C4H9NO4Te (space group Pc, No. 7) | r2SCAN+D4 | mean atomic volume: 10.3 Å^3/atom
ordered Mg0.5Zn0.5Pb2SnSe2S2 (space group Pm, No. 6), pressure: 8 GPa | PET-MAD-S 1.6 (machine-learned potential) | mean atomic volume: 22.3 Å^3/atom